First-principles data

DFT (PBE) run on La3InN (P4/mmm, No. 123), Bi substitutional on In, 16.7% Bi-doped, under -1.2% (001) epitaxial strain finished: N(E) within ~0.4 eV of E_F = 0.527 states/eV per atom
WC run on NbMoS4 (P-6m2, No. 187) (remark: doubtful: the average over energy may be far from the value at the Fermi level itself, and can even change the other way) finished: N(E) within ~0.4 eV of E_F = 0.369 states/eV per atom
rev-vdW-DF2 run on TaMoS2Se2 (P3m1, No. 156), As substitutional on S (next to 3 Mo), -1.5% biaxial strain in the (0001) plane, 1/8 doping (remark: doubtful) finished: N(E) within ~0.4 eV of E_F = 0.494 states/eV per atom
DFT (PBE) run on WSiC2 (R3m), neutral Si vacancy, 28-atom cell finished: N(E) within ~0.4 eV of E_F = 0.374 states/eV per atom
DFT (PBEsol) run on C15 YAl2, neutral Al vacancy, supercell of 24 atoms (remark: doubtful) finished: N(E) within ~0.4 eV of E_F = 0.623 states/eV per atom
DFT (PBE) run on La2Bi (I4/mmm, No. 139) finished: N(E) within ~0.4 eV of E_F = 1.218 states/eV per atom
DFT (PBE) run on NbSiC2 (P63mc, No. 186), Ta substitutional on Nb, site fraction 1/8 finished: N(E) within ~0.4 eV of E_F = 0.373 states/eV per atom
DFT (PBE) run on YCI, 2D sheet finished: N(E) within ~0.4 eV of E_F = 0.246 states/eV per atom
DFT (PBEsol) run on TiVGe4 (F222) finished: N(E) within ~0.4 eV of E_F = 0.476 states/eV per atom
MS2 run on ZrTa2C3 (C2/m, No. 12) finished: N(E) within ~0.4 eV of E_F = 0.280 states/eV per atom
DFT (PBEsol) run on Hf5ZrN6 (P-6m2), W substituting for Hf (site 3 of 3), 20% W finished: N(E) within ~0.4 eV of E_F = 0.349 states/eV per atom
DFT (r2SCAN) run on Ti2TaNbCo12 (I4/mmm, No. 139) finished: N(E) within ~0.4 eV of E_F = 0.938 states/eV per atom